Calculated properties

Crystal & Space group & Case & Method & Minimum La–As interatomic distance in charge state 0 [Å] & Displacement of La from the lattice site in charge state 0 [Å] \\
\hline
Ga7AlAs8 & F-43m & La on Al's site, an ordered alloy & DD-RSH-CAM & 2.78 & 1.11 \\